Calculated properties

magnesium zinc telluride (MgZn₃Te₄) (space group P4̄3m) by GGA-PBEsol => C44 25.72 GPa, Hill-averaged Poisson ratio 0.313, longitudinal sound velocity vl (polycrystalline) 3.711 km/s, vt (polycrystal) 1.937 km/s, θD from the mean sound velocity 209.3 K
barium bismuth oxide (Ba₂Bi₂O₅) (space group P2₁/c), +1.5% [010] uniaxial strain by GGA-PBEsol => calculated energy gap 1.86 eV
intermetallic Pt₃Pd₂Cu (space group P3̄m1), pressure: 9 GPa by vdW-DF3-opt2 => density of states within about 0.2 eV of the Fermi energy 1.475 states/eV per atom
intermetallic CoAl₄Cu₃ (space group P3m1) by GGA-PBEsol => V/N 13.1 Å³ per atom